Computed values

Formula, Space group, Method, Remark, Highest Γ-point phonon frequency [cm⁻¹]
Al5Pt4Rh, No. 83, MACE-MPA-0 (machine-learned potential), doubtful: it relaxed to a cell whose proportions differ from the given one's by over 8%; without LO-TO splitting, 309